DFT results

## unsupported (101) nanosheet comprising 6 cationic layers of t-Hf₀.₅Zr₀.₅O₂ (P42/nmc), indexed on a 3.6 × 3.6 × 5.2 Å cell, Hf and Zr in alternate planes, bare, doped with 1 Si for Hf per 45 Å² cell, dopants in the outermost cation layer
one-shot HSE06 on r2SCAN+rVV10 orbitals and geometries results
remark: the same calculation in r2SCAN+rVV10 missed its lab check; the doped film is only metastable
segregation energy from the film's middle (negative if favorable): -0.487 eV per Si